Within DFT (PBEsol), manganese at the coincidence-lattice interface of copper (111) with the nitrogen-terminated (111) face of TiN (A = 0.66 nm² per solute, coincidence lattice of 4:3 surface meshes, azimuthal rotation 30°, TiN strained by -2.4% and -2.4%) (remark: not checked against measurements; an idealized interface, with no sites tried inside the TiN) is found to have a ΔE_seg for the most stable segregation site, bulk Cu substitutional reference (negative = attractive) of -0.79 eV.
Within DFT (PBEsol), W-doped Cu Σ5 (210)[001] symmetric tilt grain boundary (fcc) (Γ = 1/0.86 atoms/nm²) (remark: the same calculation in r2SCAN missed its lab check) is found to have a ΔE_seg for the most stable segregation site, bulk Cu substitutional reference (negative = attractive) of -0.34 eV.
Within DFT (r2SCAN), Ti solute at the Cu(111)∥bcc-Ta(110) CSL interface (substituting on the most open Cu site, one solute atom per 0.78 nm², matched at 14:10 surface cells, rotated by 10.2°, Ta strained by 3.1% and -2.7%) (remark: not checked against measurements; an idealized interface, with no sites tried inside the Ta) is found to have a solute segregation energy, referenced to a substitutional site in bulk Cu (negative values favour segregation) of -0.31 eV.
Within RPBE, titanium at the coincidence interface of copper (111) with silicon-terminated 3C-SiC(111) (A = 0.72 nm² per solute, coincidence lattice of 13:9 surface meshes, azimuthal rotation 13.9°, SiC strained by -1.4% and -1.4%) (remark: not checked against measurements; an idealized interface, with no sites tried inside the SiC) is found to have a ΔE_seg for the most stable segregation site, bulk Cu substitutional reference (negative = attractive) of -0.88 eV.
sulfur at the coincidence-lattice interface of copper (111) with the nitrogen-terminated (0001) face of WC-type TaN (substituting on the most compressed Cu site, one solute atom per 0.66 nm², matched at 4:3 surface cells, rotated by 30°, TaN strained by -0.6% and -0.6%) was studied in DFT (r2SCAN) (remark: not checked against measurements; an idealized interface, with no sites tried inside the TaN), where its solute segregation energy, referenced to a substitutional site in bulk Cu (negative values favour segregation) equals -0.05 eV.
Within DFT (r2SCAN), Co at the coincidence interface of Cu(111) with Ta-terminated trigonal Ta2N(0001) (one solute atom per 0.72 nm², matched at 13:9 surface cells, rotated by 13.9°, Ta2N strained by -1.2% and -1.2%) (remark: not checked against measurements; an idealized interface, with no sites tried inside the Ta2N) is found to have a ΔE_seg for the most stable segregation site, bulk Cu substitutional reference (negative = attractive) of -0.28 eV.